(2×2)-O_fcc/Ir(111) at θ_O = 0.25, C atom (bonded to O and Co; one of 4 alike) of intact adsorbed dicobalt hexacarbonyl tert-butylacetylene, coverage 0.98 per nm² | PBEsol ΔSCF on r²SCAN+rVV10 geometries (remark: its lab check passed, but had no case like this; at best metastable, as a reacted form is lower; a charge-transfer final state, so the main line may lie higher) | C 1s binding energy (referenced to the Fermi level, calibrated to one measured line) 286.46 eV
pristine Rh(111), C atom (bonded to 3 C, and to Rh of the surface) of intact adsorbed Ru(EtCp)2, coverage 1.01 per nm² | r²SCAN ΔSCF on r²SCAN+rVV10 geometries (remark: its lab check passed, but had no case like this; partly dissociated, with a bond stretched by over 18%) | C 1s binding energy (referenced to the Fermi level, calibrated to one measured line) 284.33 eV
bare anatase-phase TiO2 (101) substrate, C atom (bonded to 3 H and N; one of 4 alike) of intact adsorbed SiMe2(NMe2)2, coverage 0.86 per nm² | HSE06 ΔSCF on r²SCAN+rVV10 geometries (remark: its lab check passed, but had no case like this) | C 1s binding energy (referenced to the vacuum level of the adsorbate-free surface, calibrated to one measured line) 290.89 eV
pristine β-Si3N4(0001), C atom (bonded to H, 2 C and Ru; one of 6 alike) of intact adsorbed Ru(EtCp)2, coverage 0.67 per nm² | PBEsol ΔSCF on r²SCAN+rVV10 geometries (remark: its lab check passed, but had no case like this; the surface is metastable, as it has a lower form; partly dissociated, with a bond stretched by over 18%) | C 1s binding energy (referenced to the vacuum level of the adsorbate-free surface, calibrated to one measured line) 290.33 eV
distorted cubic TaN(100) without adsorbates, C atom (bonded to 3 H and N; C-N 1.45 Å) of intact adsorbed Sn(NMe2)4, coverage 0.65 per nm² | RPBE ΔSCF on r²SCAN+rVV10 geometries (remark: its lab check passed, but had no case like this; the thin slab distorts; the surface is metastable, as it has a lower form; the slab is probably too thin, so it may be 0.4 eV off; at best metastable, as a reacted form is lower; the hole is probably overscreened in this small cell; a charge-transfer final state, so the main line may lie higher) | C 1s binding energy (referenced to the Fermi level, calibrated to one measured line) 286.53 eV
bare m-ZrO2(-111) surface, C atom (in C3H5O2; bonded to 2 O and C) of reacted EtCOOH (split into C3H5O2 (on Zr) and H (on O)), coverage 0.75 per nm² | r²SCAN ΔSCF on r²SCAN+rVV10 geometries (remark: its lab check passed, but had no case like this; other products may be lower; less sure, as electrons probably drifted into a level that the hole pulls down) | C 1s binding energy (referenced to the vacuum level of the adsorbate-free surface, calibrated to one measured line) 293.65 eV
hydroxylated β-Ga2O3(010), with 5.8 terminal OH and 5.8 bridging OH per nm², C atom (in C9H17N2Zr; bonded to H, 2 C and Zr; one of 5 alike) of the adsorbed product of the step O-H* + ZrCp(NMe2)3 → O-Zr(C5H5)(NMe2)2* + HNMe2, coverage 0.73 per nm² | r²SCAN ΔSCF on r²SCAN+rVV10 geometries (remark: its lab check passed, but had no case like this; the product may have lower forms) | C 1s binding energy (referenced to the vacuum level of the adsorbate-free surface, calibrated to one measured line) 289.56 eV
bare α-Al2O3 (1-102) substrate, C atom (bonded to 3 H and Si; one of 3 alike) of intact adsorbed SiMe3Cl, coverage 0.82 per nm² | r²SCAN ΔSCF on r²SCAN+rVV10 geometries (remark: its lab check passed, but had no case like this; at best metastable, as a reacted form is lower) | C 1s binding energy (referenced to the vacuum level of the adsorbate-free surface, calibrated to one measured line) 289.80 eV
hydroxylated wurtzite ZnO(0001) surface with 5.6 OH per nm² in bridge sites, C atom (in C3H7O; bonded to 3 H and C; one of 2 alike) of reacted iPrOH (split into C3H7O (on Zn) and H (on O)), coverage 0.92 per nm² | r²SCAN ΔSCF on r²SCAN+rVV10 geometries (remark: the slab has an unscreened polarization field; the slab's own field lowers the top's lines by roughly 0.2 eV against the substrate's; other products may be lower) | C 1s binding energy (referenced to the vacuum level of the adsorbate-free surface, calibrated to one measured line) 288.17 eV
surface-hydroxylated bixbyite-structured In2O3(111) bearing 3.4 bridge-bonded OH per nm², C atom (in C5HF6O2; bonded to H and 2 C) of reacted hexafluoroacetylacetone (enol) (split into C5HF6O2 (on In) and H (on O)), coverage 0.56 per nm² | HSE06 ΔSCF on r²SCAN+rVV10 geometries (remark: its lab check passed, but had no case like this; other products may be lower) | C 1s binding energy (referenced to the vacuum level of the adsorbate-free surface, calibrated to one measured line) 289.44 eV
Si0.5Ge0.5(100) with Si–OH and Ge–H on every dimer, alternating sides along the dimer row, C atom (in CO; bonded to O, and to Si and Ge of the surface) of reacted CO (inserted into a surface Ge-Si bond), coverage 0.82 per nm² | PBEsol ΔSCF on r²SCAN+rVV10 geometries (remark: one random arrangement of the alloy; other products may be lower; less sure, as electrons probably drifted into a level that the hole pulls down) | C 1s binding energy (referenced to the vacuum level of the adsorbate-free surface, calibrated to one measured line) 289.86 eV
α-cristobalite SiO2(101) with OSiMe3 and OH coverages of 2.4 and 2.4 nm⁻², C atom (in a molecule with no bond to the surface; bonded to 2 H, C and Si) of intact adsorbed (3-aminopropyl)triethoxysilane, coverage 0.61 per nm² | HSE06 ΔSCF on r²SCAN+rVV10 geometries (remark: its lab check passed, but had no case like this; one of several forms of this termination) | C 1s binding energy (referenced to the vacuum level of the adsorbate-free surface, calibrated to one measured line) 289.06 eV